Relaxed structures from a DFT study of an ordered alloy with Zn on 1 of 16 Ge sites in Ge (Fd-3m); neutral Ge15Zn cell of symmetry F-43m, in shear on (111) along [11-2]

They can include metastable forms, forms that only their symmetry keeps from distorting, and reference structures, such as a clean host or a free molecule. Many lattices were held, and may come from another functional.

The crystal with its guest (Ge15Zn), relaxed in r2SCAN with the lattice free:
{"group": "F-43m", "cell": {"a": 11.357}, "sites": [["Ge", "4c", 0.25, 0.25, 0.25], ["Ge", "16e", 0.1247, 0.1247, 0.1247], ["Ge", "16e", 0.1268, 0.1268, 0.6268], ["Ge", "24f", 0, 0, 0.2518], ["Zn", "4d", 0.25, 0.25, 0.75]]}

The crystal with its guest (Ge15Zn), relaxed in r2SCAN with its shear strain held at 1.4% and its other strains free:
{"group": "Cm", "cell": {"a": 13.844, "b": 8.045, "c": 8.078, "beta": 125.53}, "sites": [["Ge", "2a", 0.0016, 0.5, 0.0014], ["Ge", "2a", 0.3747, 0, 0.6252], ["Ge", "2a", 0.3748, 0, 0.1245], ["Ge", "2a", 0.3774, 0.5, 0.6306], ["Ge", "2a", 0.3775, 0.5, 0.1247], ["Ge", "2a", 0.4981, 0.5, 0.498], ["Ge", "2a", 0.4999, 0, 0.4998], ["Ge", "4b", 0.123, 0.2467, 0.1234], ["Ge", "4b", 0.1255, 0.2496, 0.6256], ["Ge", "4b", 0.2498, 0.2518, 0.0014], ["Ge", "4b", 0.2499, 0.2519, 0.498], ["Zn", "2a", 0.4996, 0.5, 0.9991]]}

The crystal with its guest (Ge15Zn), relaxed in r2SCAN with its shear strain held at 3.5% and its other strains free:
{"group": "Cm", "cell": {"a": 13.756, "b": 8.065, "c": 8.152, "beta": 125.95}, "sites": [["Ge", "2a", 0.001, 0.5, 0.0006], ["Ge", "2a", 0.3747, 0, 0.625], ["Ge", "2a", 0.3748, 0, 0.125], ["Ge", "2a", 0.3785, 0.5, 0.631], ["Ge", "2a", 0.3788, 0.5, 0.1272], ["Ge", "2a", 0.498, 0.5, 0.4979], ["Ge", "2a", 0.4997, 0, 0.4995], ["Ge", "4b", 0.1227, 0.2473, 0.1235], ["Ge", "4b", 0.126, 0.2498, 0.6261], ["Ge", "4b", 0.2496, 0.2519, 0.001], ["Ge", "4b", 0.2498, 0.2522, 0.4976], ["Zn", "2a", 0.4987, 0.5, 0.9974]]}

The crystal with its guest (Ge15Zn), relaxed in r2SCAN with its shear strain held at 7% and its other strains free:
{"group": "Cm", "cell": {"a": 13.616, "b": 8.1, "c": 8.276, "beta": 126.73}, "sites": [["Ge", "2a", 0.3745, 0, 0.6246], ["Ge", "2a", 0.3747, 0, 0.1257], ["Ge", "2a", 0.3803, 0.5, 0.6316], ["Ge", "2a", 0.3809, 0.5, 0.1309], ["Ge", "2a", 0.4979, 0.5, 0.4976], ["Ge", "2a", 0.4994, 0, 0.499], ["Ge", "2a", 0.4999, 0, 0.9993], ["Ge", "4b", 0.1222, 0.2481, 0.1237], ["Ge", "4b", 0.1268, 0.2501, 0.6271], ["Ge", "4b", 0.2492, 0.2521, 0.0004], ["Ge", "4b", 0.2495, 0.2525, 0.4971], ["Zn", "2a", 0.497, 0.5, 0.9947]]}

The crystal with its guest (Ge15Zn), relaxed in r2SCAN with its shear strain held at 10.5% and its other strains free:
{"group": "Cm", "cell": {"a": 13.484, "b": 8.147, "c": 8.397, "beta": 127.59}, "sites": [["Ge", "2a", 0.3744, 0, 0.6242], ["Ge", "2a", 0.3748, 0, 0.1263], ["Ge", "2a", 0.3817, 0.5, 0.632], ["Ge", "2a", 0.3824, 0.5, 0.1339], ["Ge", "2a", 0.4984, 0.5, 0.4979], ["Ge", "2a", 0.4991, 0, 0.4986], ["Ge", "2a", 0.4991, 0, 0.9983], ["Ge", "4b", 0.1214, 0.2487, 0.1233], ["Ge", "4b", 0.1277, 0.2505, 0.6281], ["Ge", "4b", 0.2488, 0.2522, 0.9999], ["Ge", "4b", 0.2492, 0.2529, 0.4965], ["Zn", "2a", 0.4959, 0.5, 0.993]]}

The crystal with its guest (Ge15Zn), relaxed in r2SCAN with its shear strain held at 14% and its other strains free:
{"group": "Cm", "cell": {"a": 13.362, "b": 8.192, "c": 8.519, "beta": 128.52}, "sites": [["Ge", "2a", 0.3742, 0, 0.624], ["Ge", "2a", 0.3746, 0, 0.1264], ["Ge", "2a", 0.3834, 0.5, 0.6332], ["Ge", "2a", 0.3841, 0.5, 0.1364], ["Ge", "2a", 0.4982, 0, 0.9973], ["Ge", "2a", 0.4985, 0.5, 0.4979], ["Ge", "2a", 0.4985, 0, 0.4979], ["Ge", "4b", 0.1207, 0.2494, 0.1229], ["Ge", "4b", 0.1286, 0.2509, 0.6291], ["Ge", "4b", 0.2484, 0.2525, 0.9995], ["Ge", "4b", 0.2489, 0.2533, 0.4959], ["Zn", "2a", 0.4953, 0.5, 0.992]]}

The crystal with its guest (Ge15Zn), relaxed in r2SCAN with its shear strain held at 17.5% and its other strains free:
{"group": "Cm", "cell": {"a": 13.259, "b": 8.242, "c": 8.641, "beta": 129.56}, "sites": [["Ge", "2a", 0.3741, 0, 0.6239], ["Ge", "2a", 0.3745, 0, 0.1265], ["Ge", "2a", 0.3848, 0.5, 0.6337], ["Ge", "2a", 0.3854, 0.5, 0.1381], ["Ge", "2a", 0.4975, 0, 0.9967], ["Ge", "2a", 0.498, 0, 0.4972], ["Ge", "2a", 0.4986, 0.5, 0.4977], ["Ge", "4b", 0.1201, 0.2497, 0.1223], ["Ge", "4b", 0.1294, 0.2511, 0.63], ["Ge", "4b", 0.248, 0.2528, 0.9993], ["Ge", "4b", 0.2486, 0.2536, 0.4956], ["Zn", "2a", 0.4951, 0.5, 0.9917]]}

The crystal with its guest (Ge15Zn), relaxed in r2SCAN with its shear strain held at 21% and its other strains free:
{"group": "Cm", "cell": {"a": 13.188, "b": 8.289, "c": 8.77, "beta": 130.72}, "sites": [["Ge", "2a", 0.3742, 0, 0.6237], ["Ge", "2a", 0.3744, 0, 0.1263], ["Ge", "2a", 0.3863, 0.5, 0.6346], ["Ge", "2a", 0.3866, 0.5, 0.1398], ["Ge", "2a", 0.4967, 0, 0.996], ["Ge", "2a", 0.4973, 0, 0.4966], ["Ge", "2a", 0.4986, 0.5, 0.498], ["Ge", "4b", 0.1195, 0.25, 0.1214], ["Ge", "4b", 0.1304, 0.2512, 0.6308], ["Ge", "4b", 0.2475, 0.2532, 0.999], ["Ge", "4b", 0.2482, 0.2539, 0.4952], ["Zn", "2a", 0.4948, 0.5, 0.9921]]}

The crystal with its guest (Ge15Zn), relaxed in r2SCAN with its shear strain held at 24.5% and its other strains free:
{"group": "Cm", "cell": {"a": 13.123, "b": 8.325, "c": 8.898, "beta": 131.9}, "sites": [["Ge", "2a", 0.3744, 0, 0.6236], ["Ge", "2a", 0.3746, 0, 0.1265], ["Ge", "2a", 0.3879, 0.5, 0.6356], ["Ge", "2a", 0.388, 0.5, 0.1416], ["Ge", "2a", 0.4952, 0, 0.9946], ["Ge", "2a", 0.4962, 0, 0.4955], ["Ge", "2a", 0.4987, 0.5, 0.4981], ["Ge", "4b", 0.1192, 0.2504, 0.1208], ["Ge", "4b", 0.1317, 0.2515, 0.6321], ["Ge", "4b", 0.2469, 0.2536, 0.9986], ["Ge", "4b", 0.2475, 0.2543, 0.4947], ["Zn", "2a", 0.4946, 0.5, 0.9924]]}

The crystal with its guest (Ge15Zn), relaxed in r2SCAN with its shear strain held at 28% and its other strains free:
{"group": "Cm", "cell": {"a": 13.068, "b": 8.36, "c": 9.025, "beta": 133.1}, "sites": [["Ge", "2a", 0.3748, 0, 0.6238], ["Ge", "2a", 0.3751, 0, 0.1269], ["Ge", "2a", 0.3893, 0.5, 0.1432], ["Ge", "2a", 0.3895, 0.5, 0.6365], ["Ge", "2a", 0.4934, 0, 0.993], ["Ge", "2a", 0.495, 0, 0.4943], ["Ge", "2a", 0.4986, 0.5, 0.4981], ["Ge", "4b", 0.1191, 0.2508, 0.1203], ["Ge", "4b", 0.1331, 0.2516, 0.6336], ["Ge", "4b", 0.2462, 0.254, 0.9979], ["Ge", "4b", 0.2466, 0.2545, 0.4939], ["Zn", "2a", 0.4943, 0.5, 0.9927]]}

The crystal with its guest (Ge15Zn), relaxed in r2SCAN with its shear strain held at 31.5% and its other strains free:
{"group": "Cm", "cell": {"a": 13.047, "b": 8.387, "c": 9.157, "beta": 134.41}, "sites": [["Ge", "2a", 0.3755, 0, 0.1271], ["Ge", "2a", 0.3755, 0, 0.6241], ["Ge", "2a", 0.3913, 0.5, 0.1451], ["Ge", "2a", 0.3913, 0.5, 0.6378], ["Ge", "2a", 0.491, 0, 0.9909], ["Ge", "2a", 0.4934, 0, 0.4931], ["Ge", "2a", 0.4981, 0.5, 0.498], ["Ge", "4b", 0.1196, 0.2517, 0.1199], ["Ge", "4b", 0.1347, 0.2517, 0.6348], ["Ge", "4b", 0.2452, 0.2545, 0.9973], ["Ge", "4b", 0.2454, 0.2546, 0.493], ["Zn", "2a", 0.4942, 0.5, 0.9938]]}

The crystal with its guest (Ge15Zn), relaxed in r2SCAN with its shear strain held at 38.5% and its other strains free:
{"group": "Cm", "cell": {"a": 12.893, "b": 8.442, "c": 8.887, "beta": 133.09}, "sites": [["Ge", "2a", 0.0002, 0.5, 0.5025], ["Ge", "2a", 0.0002, 0.5, 0.0154], ["Ge", "2a", 0.0004, 0, 0.5106], ["Ge", "2a", 0.2449, 0.5, 0.8499], ["Ge", "2a", 0.2479, 0, 0.8708], ["Ge", "2a", 0.2517, 0.5, 0.3747], ["Ge", "2a", 0.2546, 0, 0.3595], ["Ge", "4b", 0.2481, 0.2547, 0.0057], ["Ge", "4b", 0.2523, 0.2449, 0.5094], ["Ge", "4b", 0.499, 0.2459, 0.8776], ["Ge", "4b", 0.4999, 0.2521, 0.3619], ["Zn", "2a", 0.0014, 0, 0.0074]]}

The crystal with its guest (Ge15Zn), relaxed in r2SCAN with its shear strain held at 35% and its other strains free:
{"group": "Cm", "cell": {"a": 12.992, "b": 8.412, "c": 9.109, "beta": 134.34}, "sites": [["Ge", "2a", 0, 0.5, 0.0117], ["Ge", "2a", 0.0001, 0.5, 0.5023], ["Ge", "2a", 0.0002, 0, 0.5083], ["Ge", "2a", 0.2458, 0.5, 0.8527], ["Ge", "2a", 0.2483, 0, 0.872], ["Ge", "2a", 0.2515, 0.5, 0.3751], ["Ge", "2a", 0.254, 0, 0.361], ["Ge", "4b", 0.2478, 0.2547, 0.0039], ["Ge", "4b", 0.2524, 0.2453, 0.5083], ["Ge", "4b", 0.4996, 0.2473, 0.8792], ["Ge", "4b", 0.4999, 0.2518, 0.3637], ["Zn", "2a", 0.0006, 0, 0.0066]]}

The crystal with its guest (Ge15Zn), relaxed in PBEsol with the lattice free:
{"group": "F-43m", "cell": {"a": 11.339}, "sites": [["Ge", "4b", 0, 0, 0.5], ["Ge", "16e", 0.1228, 0.1228, 0.8772], ["Ge", "16e", 0.1253, 0.1253, 0.3747], ["Ge", "24g", 0.002, 0.25, 0.75], ["Zn", "4a", 0, 0, 0]]}

The crystal with its guest (Ge15Zn), relaxed in PBEsol with its shear strain held at 1.4% and its other strains free:
{"group": "Cm", "cell": {"a": 13.821, "b": 8.035, "c": 8.064, "beta": 125.54}, "sites": [["Ge", "2a", 0.0018, 0.5, 0.0017], ["Ge", "2a", 0.3746, 0, 0.6253], ["Ge", "2a", 0.3747, 0, 0.1243], ["Ge", "2a", 0.3777, 0.5, 0.6317], ["Ge", "2a", 0.378, 0.5, 0.1242], ["Ge", "2a", 0.498, 0.5, 0.4979], ["Ge", "2a", 0.4999, 0, 0.4999], ["Ge", "4b", 0.1225, 0.2458, 0.1228], ["Ge", "4b", 0.1256, 0.2494, 0.6257], ["Ge", "4b", 0.2499, 0.2521, 0.0018], ["Ge", "4b", 0.2499, 0.2521, 0.4978], ["Zn", "2a", 0.4995, 0.5, 0.9989]]}

The crystal with its guest (Ge15Zn), relaxed in PBEsol with its shear strain held at 3.5% and its other strains free:
{"group": "Cm", "cell": {"a": 13.733, "b": 8.057, "c": 8.139, "beta": 125.94}, "sites": [["Ge", "2a", 0.0013, 0.5, 0.0009], ["Ge", "2a", 0.3746, 0, 0.6252], ["Ge", "2a", 0.3747, 0, 0.1249], ["Ge", "2a", 0.3787, 0.5, 0.632], ["Ge", "2a", 0.3792, 0.5, 0.1267], ["Ge", "2a", 0.4979, 0.5, 0.4977], ["Ge", "2a", 0.4997, 0, 0.4995], ["Ge", "4b", 0.1222, 0.2463, 0.1231], ["Ge", "4b", 0.1261, 0.2496, 0.6264], ["Ge", "4b", 0.2496, 0.2521, 0.0013], ["Ge", "4b", 0.2497, 0.2523, 0.4973], ["Zn", "2a", 0.4985, 0.5, 0.9971]]}

The crystal with its guest (Ge15Zn), relaxed in PBEsol with its shear strain held at 7% and its other strains free:
{"group": "Cm", "cell": {"a": 13.594, "b": 8.087, "c": 8.262, "beta": 126.74}, "sites": [["Ge", "2a", 0.0001, 0.5, 0.9995], ["Ge", "2a", 0.3745, 0, 0.6249], ["Ge", "2a", 0.3747, 0, 0.1256], ["Ge", "2a", 0.3806, 0.5, 0.6325], ["Ge", "2a", 0.3814, 0.5, 0.1305], ["Ge", "2a", 0.4979, 0.5, 0.4975], ["Ge", "2a", 0.4993, 0, 0.499], ["Ge", "4b", 0.1219, 0.2469, 0.1233], ["Ge", "4b", 0.127, 0.25, 0.6274], ["Ge", "4b", 0.2491, 0.2524, 0.0007], ["Ge", "4b", 0.2494, 0.2527, 0.4968], ["Zn", "2a", 0.4967, 0.5, 0.9943]]}

The crystal with its guest (Ge15Zn), relaxed in PBEsol with its shear strain held at 10.5% and its other strains free:
{"group": "Cm", "cell": {"a": 13.454, "b": 8.119, "c": 8.378, "beta": 127.62}, "sites": [["Ge", "2a", 0.3745, 0, 0.6248], ["Ge", "2a", 0.3747, 0, 0.1261], ["Ge", "2a", 0.3821, 0.5, 0.6329], ["Ge", "2a", 0.3831, 0.5, 0.1335], ["Ge", "2a", 0.4983, 0.5, 0.4976], ["Ge", "2a", 0.4989, 0, 0.4984], ["Ge", "2a", 0.4993, 0, 0.9985], ["Ge", "4b", 0.1213, 0.2473, 0.1231], ["Ge", "4b", 0.128, 0.2504, 0.6286], ["Ge", "4b", 0.2487, 0.2527, 0.0003], ["Ge", "4b", 0.2491, 0.2531, 0.496], ["Zn", "2a", 0.495, 0.5, 0.992]]}

The crystal with its guest (Ge15Zn), relaxed in PBEsol with its shear strain held at 14% and its other strains free:
{"group": "Cm", "cell": {"a": 13.33, "b": 8.178, "c": 8.5, "beta": 128.5}, "sites": [["Ge", "2a", 0.374, 0, 0.6244], ["Ge", "2a", 0.3744, 0, 0.1261], ["Ge", "2a", 0.3839, 0.5, 0.6345], ["Ge", "2a", 0.3848, 0.5, 0.1357], ["Ge", "2a", 0.4982, 0, 0.9973], ["Ge", "2a", 0.4983, 0, 0.4975], ["Ge", "2a", 0.4984, 0.5, 0.4974], ["Ge", "4b", 0.1205, 0.2482, 0.1229], ["Ge", "4b", 0.1288, 0.2507, 0.6296], ["Ge", "4b", 0.2482, 0.253, 0.9998], ["Ge", "4b", 0.2488, 0.2538, 0.4955], ["Zn", "2a", 0.4952, 0.5, 0.9916]]}

The crystal with its guest (Ge15Zn), relaxed in PBEsol with its shear strain held at 17.5% and its other strains free:
{"group": "Cm", "cell": {"a": 13.224, "b": 8.231, "c": 8.621, "beta": 129.54}, "sites": [["Ge", "2a", 0.3739, 0, 0.6241], ["Ge", "2a", 0.3744, 0, 0.1261], ["Ge", "2a", 0.3854, 0.5, 0.6353], ["Ge", "2a", 0.3861, 0.5, 0.1377], ["Ge", "2a", 0.4974, 0, 0.9964], ["Ge", "2a", 0.4977, 0, 0.4968], ["Ge", "2a", 0.4987, 0.5, 0.4977], ["Ge", "4b", 0.1197, 0.2485, 0.1222], ["Ge", "4b", 0.1299, 0.251, 0.6307], ["Ge", "4b", 0.2477, 0.2533, 0.9996], ["Ge", "4b", 0.2485, 0.2542, 0.4949], ["Zn", "2a", 0.4946, 0.5, 0.9911]]}

The crystal with its guest (Ge15Zn), relaxed in PBEsol with its shear strain held at 21% and its other strains free:
{"group": "Cm", "cell": {"a": 13.147, "b": 8.271, "c": 8.746, "beta": 130.72}, "sites": [["Ge", "2a", 0.3741, 0, 0.6238], ["Ge", "2a", 0.3745, 0, 0.1261], ["Ge", "2a", 0.3872, 0.5, 0.6361], ["Ge", "2a", 0.3876, 0.5, 0.1397], ["Ge", "2a", 0.4958, 0, 0.9949], ["Ge", "2a", 0.4967, 0, 0.4958], ["Ge", "2a", 0.4992, 0.5, 0.4982], ["Ge", "4b", 0.1193, 0.249, 0.1215], ["Ge", "4b", 0.1313, 0.2513, 0.632], ["Ge", "4b", 0.2471, 0.2538, 0.9993], ["Ge", "4b", 0.2478, 0.2546, 0.4943], ["Zn", "2a", 0.4941, 0.5, 0.9911]]}

The crystal with its guest (Ge15Zn), relaxed in PBEsol with its shear strain held at 28% and its other strains free:
{"group": "Cm", "cell": {"a": 13.031, "b": 8.339, "c": 8.997, "beta": 133.17}, "sites": [["Ge", "2a", 0.3749, 0, 0.6238], ["Ge", "2a", 0.3752, 0, 0.127], ["Ge", "2a", 0.3909, 0.5, 0.6385], ["Ge", "2a", 0.3911, 0.5, 0.1439], ["Ge", "2a", 0.4911, 0, 0.9906], ["Ge", "2a", 0.4942, 0, 0.4937], ["Ge", "2a", 0.4993, 0.5, 0.4988], ["Ge", "4b", 0.1194, 0.2506, 0.1205], ["Ge", "4b", 0.1345, 0.2516, 0.635], ["Ge", "4b", 0.2454, 0.2547, 0.9981], ["Ge", "4b", 0.2457, 0.2551, 0.4925], ["Zn", "2a", 0.4932, 0.5, 0.9917]]}

The crystal with its guest (Ge15Zn), relaxed in PBEsol with its shear strain held at 31.5% and its other strains free:
{"group": "Cm", "cell": {"a": 13.004, "b": 8.359, "c": 9.128, "beta": 134.44}, "sites": [["Ge", "2a", 0.3758, 0, 0.1275], ["Ge", "2a", 0.3758, 0, 0.6243], ["Ge", "2a", 0.3931, 0.5, 0.6404], ["Ge", "2a", 0.3933, 0.5, 0.1461], ["Ge", "2a", 0.4878, 0, 0.9878], ["Ge", "2a", 0.4928, 0, 0.4926], ["Ge", "2a", 0.499, 0.5, 0.4989], ["Ge", "4b", 0.1201, 0.2518, 0.1205], ["Ge", "4b", 0.1363, 0.2517, 0.6364], ["Ge", "4b", 0.2442, 0.2551, 0.9971], ["Ge", "4b", 0.2442, 0.2552, 0.4911], ["Zn", "2a", 0.4926, 0.5, 0.9921]]}

The crystal with its guest (Ge15Zn), relaxed in PBEsol with its shear strain held at 35% and its other strains free:
{"group": "Cm", "cell": {"a": 12.934, "b": 8.379, "c": 9.063, "beta": 134.31}, "sites": [["Ge", "2a", 0.0001, 0, 0.5096], ["Ge", "2a", 0.0001, 0.5, 0.0173], ["Ge", "2a", 0.0002, 0.5, 0.5008], ["Ge", "2a", 0.2466, 0.5, 0.8505], ["Ge", "2a", 0.2478, 0, 0.8716], ["Ge", "2a", 0.252, 0.5, 0.3761], ["Ge", "2a", 0.2532, 0, 0.357], ["Ge", "4b", 0.2473, 0.2557, 0.0047], ["Ge", "4b", 0.2529, 0.2441, 0.5102], ["Ge", "4b", 0.4996, 0.246, 0.8781], ["Ge", "4b", 0.4999, 0.2523, 0.3616], ["Zn", "2a", 0.0005, 0, 0.0079]]}

The crystal with its guest (Ge15Zn), relaxed in PBEsol with its shear strain held at 24.5% and its other strains free:
{"group": "Cm", "cell": {"a": 13.086, "b": 8.316, "c": 8.876, "beta": 131.89}, "sites": [["Ge", "2a", 0.3744, 0, 0.126], ["Ge", "2a", 0.3745, 0, 0.6241], ["Ge", "2a", 0.3888, 0.5, 0.637], ["Ge", "2a", 0.3892, 0.5, 0.1415], ["Ge", "2a", 0.4943, 0, 0.9938], ["Ge", "2a", 0.4955, 0, 0.4945], ["Ge", "2a", 0.499, 0.5, 0.498], ["Ge", "4b", 0.1193, 0.2496, 0.1212], ["Ge", "4b", 0.1325, 0.2515, 0.6332], ["Ge", "4b", 0.2464, 0.2543, 0.9986], ["Ge", "4b", 0.247, 0.2548, 0.4938], ["Zn", "2a", 0.4939, 0.5, 0.9912]]}

The crystal with its guest (Ge15Zn), relaxed in RPBE with the lattice free:
{"group": "F-43m", "cell": {"a": 11.638}, "sites": [["Ge", "4b", 0, 0, 0.5], ["Ge", "16e", 0.1235, 0.1235, 0.8765], ["Ge", "16e", 0.1253, 0.1253, 0.3747], ["Ge", "24g", 0.0018, 0.25, 0.75], ["Zn", "4a", 0, 0, 0]]}

The crystal with its guest (Ge15Zn), relaxed in RPBE with its shear strain held at 1.4% and its other strains free:
{"group": "Cm", "cell": {"a": 14.185, "b": 8.242, "c": 8.277, "beta": 125.52}, "sites": [["Ge", "2a", 0.0015, 0.5, 0.0014], ["Ge", "2a", 0.3747, 0, 0.6252], ["Ge", "2a", 0.3748, 0, 0.1246], ["Ge", "2a", 0.3771, 0.5, 0.6297], ["Ge", "2a", 0.3773, 0.5, 0.125], ["Ge", "2a", 0.4981, 0.5, 0.4981], ["Ge", "2a", 0.4999, 0, 0.4999], ["Ge", "4b", 0.1232, 0.2473, 0.1236], ["Ge", "4b", 0.1255, 0.2496, 0.6256], ["Ge", "4b", 0.2499, 0.2518, 0.0015], ["Ge", "4b", 0.2499, 0.2519, 0.498], ["Zn", "2a", 0.4995, 0.5, 0.9989]]}

The crystal with its guest (Ge15Zn), relaxed in RPBE with its shear strain held at 3.5% and its other strains free:
{"group": "Cm", "cell": {"a": 14.098, "b": 8.267, "c": 8.355, "beta": 125.95}, "sites": [["Ge", "2a", 0.001, 0.5, 0.0006], ["Ge", "2a", 0.3746, 0, 0.625], ["Ge", "2a", 0.3748, 0, 0.125], ["Ge", "2a", 0.3781, 0.5, 0.63], ["Ge", "2a", 0.3785, 0.5, 0.1275], ["Ge", "2a", 0.4981, 0.5, 0.4979], ["Ge", "2a", 0.4998, 0, 0.4996], ["Ge", "4b", 0.123, 0.2479, 0.1237], ["Ge", "4b", 0.1259, 0.2498, 0.6261], ["Ge", "4b", 0.2497, 0.2519, 0.0011], ["Ge", "4b", 0.2498, 0.2522, 0.4977], ["Zn", "2a", 0.4985, 0.5, 0.9972]]}

The crystal with its guest (Ge15Zn), relaxed in RPBE with its shear strain held at 7% and its other strains free:
{"group": "Cm", "cell": {"a": 13.958, "b": 8.301, "c": 8.484, "beta": 126.72}, "sites": [["Ge", "2a", 0.3745, 0, 0.6246], ["Ge", "2a", 0.3748, 0, 0.1257], ["Ge", "2a", 0.3799, 0.5, 0.6306], ["Ge", "2a", 0.3806, 0.5, 0.131], ["Ge", "2a", 0.4979, 0.5, 0.4976], ["Ge", "2a", 0.4994, 0, 0.4992], ["Ge", "2a", 0.4999, 0, 0.9994], ["Ge", "4b", 0.1226, 0.2487, 0.1239], ["Ge", "4b", 0.1267, 0.25, 0.627], ["Ge", "4b", 0.2493, 0.2521, 0.0004], ["Ge", "4b", 0.2495, 0.2525, 0.4972], ["Zn", "2a", 0.497, 0.5, 0.9946]]}

The crystal with its guest (Ge15Zn), relaxed in RPBE with its shear strain held at 10.5% and its other strains free:
{"group": "Cm", "cell": {"a": 13.831, "b": 8.343, "c": 8.613, "beta": 127.58}, "sites": [["Ge", "2a", 0.3744, 0, 0.6243], ["Ge", "2a", 0.3747, 0, 0.1262], ["Ge", "2a", 0.3814, 0.5, 0.6312], ["Ge", "2a", 0.3822, 0.5, 0.1338], ["Ge", "2a", 0.498, 0.5, 0.4976], ["Ge", "2a", 0.499, 0, 0.9983], ["Ge", "2a", 0.499, 0, 0.4987], ["Ge", "4b", 0.122, 0.2494, 0.1239], ["Ge", "4b", 0.1275, 0.2504, 0.6279], ["Ge", "4b", 0.2488, 0.2522, 0.9999], ["Ge", "4b", 0.2492, 0.2529, 0.4968], ["Zn", "2a", 0.496, 0.5, 0.9929]]}

The crystal with its guest (Ge15Zn), relaxed in RPBE with its shear strain held at 14% and its other strains free:
{"group": "Cm", "cell": {"a": 13.701, "b": 8.391, "c": 8.737, "beta": 128.48}, "sites": [["Ge", "2a", 0.3743, 0, 0.6244], ["Ge", "2a", 0.3748, 0, 0.1265], ["Ge", "2a", 0.3828, 0.5, 0.6322], ["Ge", "2a", 0.3835, 0.5, 0.1362], ["Ge", "2a", 0.4982, 0.5, 0.4975], ["Ge", "2a", 0.4984, 0, 0.9977], ["Ge", "2a", 0.4986, 0, 0.498], ["Ge", "4b", 0.1213, 0.2498, 0.1236], ["Ge", "4b", 0.1283, 0.2506, 0.6288], ["Ge", "4b", 0.2483, 0.2523, 0.9993], ["Ge", "4b", 0.249, 0.2533, 0.4962], ["Zn", "2a", 0.4954, 0.5, 0.9917]]}

The crystal with its guest (Ge15Zn), relaxed in RPBE with its shear strain held at 17.5% and its other strains free:
{"group": "Cm", "cell": {"a": 13.595, "b": 8.438, "c": 8.863, "beta": 129.5}, "sites": [["Ge", "2a", 0.3743, 0, 0.6244], ["Ge", "2a", 0.3748, 0, 0.1266], ["Ge", "2a", 0.3843, 0.5, 0.6331], ["Ge", "2a", 0.3848, 0.5, 0.1381], ["Ge", "2a", 0.4978, 0, 0.9971], ["Ge", "2a", 0.4981, 0, 0.4974], ["Ge", "2a", 0.4982, 0.5, 0.4976], ["Ge", "4b", 0.1206, 0.2499, 0.123], ["Ge", "4b", 0.1293, 0.2507, 0.6297], ["Ge", "4b", 0.2479, 0.2526, 0.999], ["Ge", "4b", 0.2487, 0.2536, 0.4956], ["Zn", "2a", 0.4948, 0.5, 0.9911]]}

The crystal with its guest (Ge15Zn), relaxed in RPBE with its shear strain held at 21% and its other strains free:
{"group": "Cm", "cell": {"a": 13.521, "b": 8.485, "c": 8.995, "beta": 130.68}, "sites": [["Ge", "2a", 0.3743, 0, 0.6243], ["Ge", "2a", 0.3749, 0, 0.1265], ["Ge", "2a", 0.3858, 0.5, 0.6339], ["Ge", "2a", 0.386, 0.5, 0.1395], ["Ge", "2a", 0.4972, 0, 0.9967], ["Ge", "2a", 0.4975, 0, 0.497], ["Ge", "2a", 0.4982, 0.5, 0.4977], ["Ge", "4b", 0.1201, 0.2499, 0.122], ["Ge", "4b", 0.1303, 0.2508, 0.6307], ["Ge", "4b", 0.2474, 0.2529, 0.9989], ["Ge", "4b", 0.2481, 0.254, 0.495], ["Zn", "2a", 0.4942, 0.5, 0.9912]]}

The crystal with its guest (Ge15Zn), relaxed in RPBE with its shear strain held at 24.5% and its other strains free:
{"group": "Cm", "cell": {"a": 13.456, "b": 8.527, "c": 9.127, "beta": 131.84}, "sites": [["Ge", "2a", 0.375, 0, 0.6247], ["Ge", "2a", 0.3753, 0, 0.1268], ["Ge", "2a", 0.3868, 0.5, 0.6343], ["Ge", "2a", 0.387, 0.5, 0.141], ["Ge", "2a", 0.4962, 0, 0.9957], ["Ge", "2a", 0.4966, 0, 0.4959], ["Ge", "2a", 0.498, 0.5, 0.4975], ["Ge", "4b", 0.1197, 0.2501, 0.1215], ["Ge", "4b", 0.1316, 0.2508, 0.632], ["Ge", "4b", 0.2468, 0.2532, 0.9984], ["Ge", "4b", 0.2474, 0.254, 0.4945], ["Zn", "2a", 0.494, 0.5, 0.9913]]}

The crystal with its guest (Ge15Zn), relaxed in RPBE with its shear strain held at 31.5% and its other strains free:
{"group": "Cm", "cell": {"a": 13.389, "b": 8.583, "c": 9.396, "beta": 134.38}, "sites": [["Ge", "2a", 0.3759, 0, 0.6247], ["Ge", "2a", 0.376, 0, 0.1274], ["Ge", "2a", 0.3907, 0.5, 0.1448], ["Ge", "2a", 0.3908, 0.5, 0.6368], ["Ge", "2a", 0.4904, 0, 0.9903], ["Ge", "2a", 0.4934, 0, 0.4933], ["Ge", "2a", 0.4977, 0.5, 0.4975], ["Ge", "4b", 0.1208, 0.2525, 0.1213], ["Ge", "4b", 0.1347, 0.2512, 0.6348], ["Ge", "4b", 0.2448, 0.2542, 0.9968], ["Ge", "4b", 0.245, 0.2545, 0.4928], ["Zn", "2a", 0.4945, 0.5, 0.9939]]}

The crystal with its guest (Ge15Zn), relaxed in RPBE with its shear strain held at 35% and its other strains free:
{"group": "Cm", "cell": {"a": 13.318, "b": 8.604, "c": 9.339, "beta": 134.33}, "sites": [["Ge", "2a", 0, 0, 0.5085], ["Ge", "2a", 0, 0.5, 0.0137], ["Ge", "2a", 0.0001, 0.5, 0.5022], ["Ge", "2a", 0.2452, 0.5, 0.8523], ["Ge", "2a", 0.2483, 0, 0.8716], ["Ge", "2a", 0.2516, 0.5, 0.375], ["Ge", "2a", 0.2547, 0, 0.3617], ["Ge", "4b", 0.248, 0.2546, 0.0046], ["Ge", "4b", 0.2521, 0.2452, 0.5084], ["Ge", "4b", 0.4995, 0.2458, 0.8778], ["Ge", "4b", 0.5, 0.2515, 0.3636], ["Zn", "2a", 0.0009, 0, 0.006]]}
